Computed values

With HSE06, we obtain for Ge_{Al}-Si_{Al} in alpha-Al2O3 (charge +1, spin 1/2, about C1 symmetry, nucleus: O with 3 Al at 1.85 to 1.95 Å and 1 Ge at 2.14 Å, 2.14 Å from the atom with the most spin) (remark: this charge is never the stable one) a ¹⁷O A-tensor eigenvalue of smallest magnitude of -52.4 MHz, an intermediate-magnitude principal value of the ¹⁷O hyperfine tensor of -52.4 MHz, an oxygen-17 hyperfine interaction tensor eigenvalue farthest from zero of -87.7 MHz and a core contribution to the ¹⁷O Fermi contact term of 8.70 MHz.